Simulation summary

Formula, System, Theory, Result
Zr in place of one Ti atom 1.3 Å below the Al-terminated γ-TiAl(110) surface, indices of the four-atom cell, rev-vdW-DF2, signed vertical distance of Zr above the clean slab's top atoms -1.19 Å; off-centre displacement of the zirconium atom 0.12 Å; distance from the zirconium atom to its nearest titanium neighbor 2.85 Å; distance from the zirconium atom to its nearest aluminum neighbor 2.86 Å; atoms-in-molecules (AIM) charge of zirconium 0.54 e; largest atomic displacement in the host lattice 0.13 Å
substitutional Zr on one Si site 4.2 Å below the Si-terminated TaSi2(10-12) surface, -, rev-vdW-DF2, signed vertical distance of Zr above the clean slab's top atoms -3.99 Å; off-centre displacement of the zirconium atom 0.21 Å; distance from the zirconium atom to its nearest silicon neighbor 2.71 Å; distance from the zirconium atom to its nearest tantalum neighbor 2.79 Å; atoms-in-molecules (AIM) charge of zirconium 1.07 e; largest atomic displacement in the host lattice 0.37 Å